First-principles data

[DFT (r2SCAN)] amorphous InGaZnO₄ generated with a cooling rate of 3 K/ps, O atom (bonded to 2 In and 2 Zn; 3.09 Å from the defect) at an O vacancy (charge 0; the missing O was bonded to 2 In and 1 Ga; nearest metals Ga at 1.5 Å, In at 1.8 Å, In at 2.4 Å, Zn at 3.2 Å and Zn at 3.2 Å) (remark: not checked against measurements; a learned potential made the glass; with the core hole its sign may differ): initial-state O 1s binding energy relative to the average for oxygen in the defect-free film = 0.15 eV, initial-state ΔBE(O 1s) vs. the same atom without the defect = -0.22 eV